First-principles data

* reaction Al(CH3CH(CH2)CH3)(hfac)* → Al(hfac)* + CH3CH(CH2)CH3* on Al-terminated θ-CuAl2(001), hfac: hexafluoroacetylacetonate: harmonic transition-state theory on RPBE//rev-vdW-DF2 log10(k1/s⁻¹), forward step, T = 200 °C 2.1, log10(k1/s⁻¹), forward step, T = 300 °C 4.0, log10(k1/s⁻¹), forward step, T = 400 °C 5.4, log10 of the reverse rate coefficient in s⁻¹ per surface site at 300 °C, for unit coverages of the reacting species 11.5